Computed values

PBEsol predicts that Mg₂Pt₃W (P4/mmm) has a bulk modulus of 177 GPa.
HSE06 gives GaRhRuZr (F-43m) a bulk modulus of 212 GPa.
PBEsol gives AgInPdZn (F-43m) a bulk modulus of 126 GPa.
PBEsol predicts that ordered In₀.₅Ga₀.₅As₀.₇₅Sb₀.₂₅ (R3m) has a bulk modulus of 57 GPa.
HISS predicts that Bi₂Mn₂Sr (P-3m1) (remark: not the ground state) has a bulk modulus of 40 GPa.
PBEsol predicts that CaCuMnGe2 (I-4m2) has a bulk modulus of 81 GPa.
PBEsol predicts that YRu2AsSi (I4mm) has a bulk modulus of 164 GPa.
PBEsol predicts that Cd₃S₄Te₂Zn₃ (P3m1) has a bulk modulus of 59 GPa.
MACE-MPA-0 (machine-learned potential) predicts that BNaO₄V (I-4) has a bulk modulus of 54 GPa.
PBEsol predicts that AlCuNi₂ (I4/mmm) has a bulk modulus of 188 GPa.
MACE-MPA-0 (machine-learned potential) gives Na₂P₂Si (Ibam) a bulk modulus of 34 GPa.
PET-OMat-S (machine-learned potential) predicts that LaTi₂Zn₄ (I4/mmm) has a bulk modulus of 73 GPa.
HSE06 gives NbNiSi2 (P4/nmm) a bulk modulus of 190 GPa.
PBEsol gives AgAuCa₆In₄ (I4/mmm) a bulk modulus of 42 GPa.
PET-OMAD-S (machine-learned potential) predicts that Cd2TeSe (P-4m2) has a bulk modulus of 45 GPa.
PBEsol gives Cd₃Mg₃Se₅Te (P3m1) a bulk modulus of 47 GPa.
MACE-MPA-0 (machine-learned potential) gives CuRhTi₄ (Cmmm) a bulk modulus of 166 GPa.
PBEsol gives LuTi2Al4 (I4/mmm) a bulk modulus of 103 GPa.
PET-OMAD-S (machine-learned potential) predicts that CsRhSe₂ (R3m) has a bulk modulus of 58 GPa.
PET-MAD-S 1.6 (machine-learned potential) gives BaCaZn (P4/mmm) a bulk modulus of 19 GPa.
PBEsol predicts that ordered Ge₂.₅Si₀.₅N₄ (R-3m) has a bulk modulus of 244 GPa.
PET-OMat-S (machine-learned potential) predicts that C₃Hf₂W (P-3m1) has a bulk modulus of 273 GPa.
PET-MAD-S 1.6 (machine-learned potential) predicts that Cd6S5Se (Pmm2) has a bulk modulus of 59 GPa.
PBEsol+D3(BJ) gives As₂Mg₂Sr (I4/mmm) a bulk modulus of 51 GPa.
PBEsol predicts that In2GaAlSb2AsP (Cm) has a bulk modulus of 57 GPa.
HSE06 predicts that LuZr₃ (P-6m2) has a bulk modulus of 80 GPa.
PET-OMat-S+D3(BJ) (machine-learned potential) gives CsNbTe₄Tl₂ (I-42m) a bulk modulus of 16 GPa.
r²SCAN gives Sn₅Sr (P6/mmm) a bulk modulus of 42 GPa.
PBEsol gives ordered Rb₀.₂₅K₀.₅Na₀.₂₅Cl (P2/m) a bulk modulus of 19 GPa.
PBEsol gives AlFe₃Ni₂ (P3m1) (remark: doubtful) a bulk modulus of 194 GPa.
PBEsol predicts that KZn4P2As (P4/mmm) has a bulk modulus of 41 GPa.
PET-OMAD-S (machine-learned potential) gives Na₃P₂SbSr₃ (P-62m) a bulk modulus of 35 GPa.